First-principles data

* BBi (boron bismuthide) in Im-3: r²SCAN+rVV10 calculated bandgap energy 0.00 eV
* Be6SiC4 in R3m: HSE06 calculated smallest direct gap 2.67 eV
* AlF3 in R3: r²SCAN magnetic moment per atom 0.00 μB per atom
* Mg2Ti3O8(0001) surface in R-3m: r²SCAN surface energy γ 0.66 J m-2
* Sr2Pb2MnFeTaWO12 in Cc: r²SCAN volume 13.1 Å3/atom
* Ta8MnB18 in R-3m: r²SCAN shear modulus μ 214 GPa, Young's modulus 519 GPa
* Ta2MoO7 in Pnna: r²SCAN+U+rVV10 mass density 8.03 g cm⁻³, energy above the convex hull of competing phases 37 meV/atom
* NaMgAlIrO6 in P312: r²SCAN+rVV10 volume 12.4 Å3/atom
* Mn2Sn2O5 in P63/mmc: r²SCAN+U+rVV10 mass density 5.60 g cm⁻³, energy above the convex hull of competing phases 296 meV/atom, total density of states (TDOS) at EF 0.23 per eV per atom
* half-Heusler NbRuSb in F-43m: r²SCAN mass density 8.96 g cm⁻³, atomization energy per atom 5.62 eV atom⁻¹
* CoPt2IrTe6 in P-1: r²SCAN+rVV10 volume 22.6 Å3/atom
* Ca2TiSe4 in Fd-3m: r²SCAN mass density 3.82 g cm⁻³, energy above the convex hull of competing phases 164 meV/atom, atomization energy per atom 4.43 eV atom⁻¹